In2AlGaAsSb3 (space group Amm2), Cd substituting for Ga, 1 in 4 / DFT (PBEsol) / cell parameter a 4.387 angstrom / b 8.832 angstrom / length of lattice vector c 12.54 angstrom / avg. dopant–NN distance (4 neighbors) 2.736 angstrom / per-atom volume change ΔV/V_0 0.733 %